DFT results

Ag2 Au5 Cd1 in Immm; PBEsol; bulk modulus B$_0$ 148 GPa
Pt2 Y1 Zn3 in Imm2; MACE-MPA-0 (machine-learned potential); bulk modulus B$_0$ 119 GPa
K2Li2Cd2Se3S in C2; PBEsol; bulk modulus B$_0$ 25 GPa
Be1 Mg1 Se2 in Cm; r2SCAN; bulk modulus B$_0$ 63 GPa